Calculated properties

InLiAsCl in R3m, (11-20) face, 4.2 Å slab by revPBE → surface energy 0.28 J/m²
BeGeAs₂ in R3m, (11-20) face, 5.8 Å slab by PET-OMat-S (machine-learned potential) → surface energy 0.72 J/m²
Mg₅ZnO₆ (magnesium zinc oxide) in P31m, (10-10) face, 5.0 Å slab by rigid-ion Morse (force field) → surface energy 1.28 J/m²
hcp elemental ruthenium in P6₃/mmc, (0001) face, 8.6 Å slab by EAM (force field) → surface energy 3.03 J/m²
HfWO₄ (hafnium tungsten oxide) in Cmmm, (010) face, 3.5 Å slab by r²SCAN (remark: doubtful: it includes the strain energy of another functional's geometry) → surface energy 1.31 J/m²
Al3PAs2 in P3m1, (11-20) surface, 6.0 Å film by SevenNet-l3i5 (machine-learned potential) → surface energy 0.77 J/m²
Hg₅SSe₂Te₂ in R3m, (11-20) face, 6.8 Å slab by PET-MAD-S 1.6 (machine-learned potential) → surface energy 0.20 J/m²
LiMgAs in F-43m, (110) surface, 6.6 Å film by GGA-PBE → surface energy 0.67 J/m²